Within phonons at Γ and the response to a field (r2SCAN), InGa7N8 (Cm) is found to have a relative permittivity ε_r (static, AMSET input) of 10.4 and an effective energy of the polar optical phonons of 87 meV.
Within phonons at Γ and the response to a field (r2SCAN+rVV10), aluminum monosulfide (AlS) (P6_3/mmc) is found to have a relative permittivity ε_r (static, AMSET input) of 7.2 and an effective energy of the polar optical phonons of 55 meV.
rock-salt CdS (Fm-3m) (temperature: 600, bands: hse06, carriers: holes, doping: 21) was studied in phonons at Γ and the response to a field (r2SCAN+rVV10), where its relative permittivity ε_r (static, AMSET input) equals 26.3 and its effective energy of the polar optical phonons equals 34 meV.
Within phonons at Γ and the response to a field (r2SCAN+rVV10), Mg2CdZn2S5 (I-4m2) is found to have a relative permittivity ε_r (static, AMSET input) of 7.6 and an effective energy of the polar optical phonons of 43 meV.
Sr4BiNTe (P4/nmm) (temperature: 600, bands: hse06, carriers: holes, doping: 19) was studied in phonons at Γ and the response to a field (r2SCAN+rVV10), where its relative permittivity ε_r (static, AMSET input) equals 16.6 and its effective energy of the polar optical phonons equals 23 meV.
Within phonons at Γ and the response to a field (r2SCAN), HgBeSe2 (I-42d) (temperature: 300, bands: hse06, carriers: electrons, doping: 19) is found to have a relative permittivity ε_r (static, AMSET input) of 15.5 and an effective energy of the polar optical phonons of 16 meV.
Ag2In2SeS3 (C2) was studied in phonons at Γ and the response to a field (r2SCAN+rVV10), where its relative permittivity ε_r (static, AMSET input) equals 10.0 and its effective energy of the polar optical phonons equals 28 meV.
Within phonons at Γ and the response to a field (r2SCAN+rVV10), MoTe2 (R3m) is found to have a relative permittivity ε_r (static, AMSET input) of 16.6 and an effective energy of the polar optical phonons of 32 meV.